the oxygen dangling bond (two hafnium neighbors) with added hydrogen close to the interface of amorphous HfO2 on single-layer MoS2 (1.5 angstroms inside the HfO2 (amorphous) from interface 2) was studied in HSE06+D3(BJ) (remark: one site in one model; a lower structure may be missing; not checked against measurements), where its dissociation energy for release of a free H atom, defect charge q = 0 in both initial and final states equals 5.10 eV, its binding energy (positive if bound) relative to a free H atom, Fermi level at the VBM of monolayer MoS2 equals 4.51 eV, its H binding energy vs. the free atom, positive when bound, E_F at the 1L-MoS2 mid-gap equals 4.53 eV and its binding energy (positive if bound) relative to a free H atom, Fermi level at the CBM of monolayer MoS2 equals 3.47 eV.
a Si DB (N_3 back-bonds) with added H, Si3N4 on polar GaN, near-interface (1.0 Å from the N-face GaN (000-1) interface (interface 2) into the amorphous Si3N4) was studied in DFT-r2SCAN (remark: one site in one model; a lower structure may be missing; not checked against measurements), where its H binding energy relative to the gas-phase atom (positive when bound, electron chemical potential at the GaN CBM) equals 3.96 eV.
a complex of hydrogen with silicon-site phosphorus close to where HfSiO4 meets (001)-oriented Si (3.2 Å deep in Si, interface 1, top HfSiO4/Si(001) interface) was studied in HISS (remark: one site in one model; not checked against measurements), where its dissociation energy for release of a free H atom, defect charge q = 0 in both initial and final states equals 2.34 eV and its energy required to remove H as a free atom with E_F at the bottom of the Si conduction band equals 2.33 eV.
a Ga dangling bond (backed by three N) after H addition, near the Al2SiO5/GaN(0001) interface (0.8 Å inside GaN from interface 1, Al2SiO5/GaN on the (0001) Ga face) was studied in DFT-r2SCAN (remark: one site in one model; a lower structure may be missing; not checked against measurements), where its hydrogen binding energy referenced to the isolated atom (Fermi energy at the center of the GaN bandgap, positive if favorable) equals 2.11 eV and its H binding energy relative to the gas-phase atom (positive when bound, electron chemical potential at the GaN CBM) equals 3.16 eV.
Within DFT-r2SCAN, an N vacancy near the Si3N4-on-Si(001) interface after H addition to the defect (2.1 angstroms inside the Si3N4 (amorphous) from interface 1) (remark: one site in one model; includes a wider rearrangement of the stack; the defect moves or rebonds away from this site; not checked against measurements) is found to have a dissociation energy for release of a free H atom, defect charge q = 0 in both initial and final states of 5.07 eV, a dissociation energy for release of a free H atom, defect charge q = -1 in both initial and final states of 4.13 eV, a H binding energy with respect to the isolated atom, Fermi energy at the centre of the Si band gap (positive if binding is favourable) of 5.07 eV and an energy required to remove H as a free atom with E_F at the bottom of the Si conduction band of 5.07 eV.
Si on Ga's site with added H near the interface of Al2O3 on GaN(0001) (3.5 Å inside GaN from interface 1, Al2O3/GaN on the (0001) Ga face) was studied in DFT-HSE06 (remark: one site in one model; the passivant doesn't stay bonded at the defect; not checked against measurements), where its dissociation energy for release of a free H atom, defect charge q = +1 in both initial and final states equals -0.58 eV.
N replacing O, plus added H, near the interface of an amorphous Al2O3 layer on amorphous InGaZnO4 (0.6 angstroms inside the InGaZnO4 (amorphous) from interface 2) was studied in HISS (remark: one site in one model; the passivant doesn't stay bonded at the defect; not checked against measurements), where its dissociation energy for release of a free H atom, defect charge q = +1 in both initial and final states equals 3.42 eV.
Within HISS, an O vacancy with added H near the interface of monoclinic HfO2(001) on amorphous SiO2 (0.2 Å into the monoclinic HfO2 from interface 1) (remark: one site in one model; not checked against measurements) is found to have a dissociation energy for release of a free H atom, defect charge q = -1 in both initial and final states of 3.40 eV and a binding energy (positive if bound) relative to a free H atom (Fermi level at the CBM of monoclinic HfO2) of 3.18 eV.
Within HISS, a Si dangling bond (backed by two C and one O) with added H near the interface of SiO2 on 3C-SiC(001) (0.8 Å into the 3C-SiC from interface 1) (remark: one site in one model; a lower structure may be missing; the same calculation in HSE06 missed its lab check) is found to have a dissociation energy for release of a free H atom, defect charge q = 0 in both initial and final states of 3.55 eV, a binding energy (positive if bound) relative to a free H atom (Fermi level at the VBM of 3C-SiC) of 1.55 eV, a binding energy (positive if bound) relative to a free H atom (Fermi level at mid-gap of 3C-SiC) of 2.92 eV and a binding energy (positive if bound) relative to a free H atom (Fermi level at the CBM of 3C-SiC) of 3.55 eV.
Within DFT-r2SCAN, N_Si + H near the SiO2/Si(001) interface (model 2) (Si side of interface 1, d = 8.3 Å) (remark: one site in one model; not checked against measurements) is found to have a dissociation energy for release of a free H atom, defect charge q = +1 in both initial and final states of 2.27 eV.
N on O's site with added H near the interface of amorphous Al2O3 on ZnO(11-20) (in the ZnO, 2.3 Å away from interface 1) was studied in DFT-r2SCAN (remark: one site in one model; not checked against measurements), where its dissociation energy for release of a free H atom, defect charge q = +2 in both initial and final states equals 3.53 eV, its dissociation energy for release of a free H atom, defect charge q = 0 in both initial and final states equals 3.97 eV, its hydrogen binding energy referenced to the isolated atom (Fermi energy at the center of the ZnO bandgap, positive if favorable) equals 3.97 eV and its H binding energy relative to the gas-phase atom (positive when bound, electron chemical potential at the ZnO CBM) equals 3.50 eV.
Within DFT-r2SCAN, C on O's site with added H near the interface of amorphous Al2O3 on amorphous InGa3Zn2O8 (1.8 Å into the amorphous InGa3Zn2O8 from interface 1) (remark: one site in one model; includes a wider rearrangement of the stack; an unsure charge correction; the passivant doesn't stay bonded at the defect; its depth differs with its charge; not checked against measurements) is found to have a dissociation energy for release of a free H atom, defect charge q = +4 in both initial and final states of 1.73 eV.
C replacing O, plus added H, near the interface of an amorphous SiO2 layer on amorphous InGaZnO4 (2.5 angstroms inside the InGaZnO4 (amorphous) from interface 2) was studied in DFT-HSE06 (remark: one site in one model; includes a wider rearrangement of the stack; an unsure charge correction; the passivant doesn't stay bonded at the defect; its depth differs with its charge; not checked against measurements), where its dissociation energy for release of a free H atom, defect charge q = +5 in both initial and final states equals 4.35 eV.
near-interfacial V_O defect with one H atom added, a-Al2O3 on a-SiO2 (2.1 angstroms inside the Al2O3 (amorphous) from interface 1) was studied in DFT-r2SCAN (remark: one site in one model; the defect moves or rebonds away from this site; includes a wider rearrangement of the stack; not checked against measurements), where its detachment energy of hydrogen as a free atom when the Fermi level lies at the conduction band edge of amorphous Al2O3 equals 3.90 eV.
Within DFT-HSE06, N on O's site with added H near the interface of amorphous Al2O3 on β-Ga2O3(-201) (distance into β-Ga2O3 from interface 1: 1.1 Å) (remark: one site in one model; not checked against measurements) is found to have a dissociation energy for release of a free H atom, defect charge q = 0 in both initial and final states of 4.23 eV, a binding energy (positive if bound) relative to a free H atom (Fermi level at mid-gap of β-Ga2O3) of 4.23 eV and a binding energy (positive if bound) relative to a free H atom (Fermi level at the CBM of β-Ga2O3) of 3.00 eV.
an O dangling bond (backed by one Si) with added H near the interface of amorphous SiO2 on monolayer MoS2 (0.5 angstroms inside the SiO2 (amorphous) from interface 1) was studied in HSE06+D3(BJ) (remark: one site in one model; includes a wider rearrangement of the stack; the defect moves or rebonds away from this site; a lower structure may be missing; this method missed its lab check), where its dissociation energy for release of a free H atom, defect charge q = 0 in both initial and final states equals 5.17 eV and its binding energy (positive if bound) relative to a free H atom, Fermi level at the VBM of monolayer MoS2 equals 3.92 eV.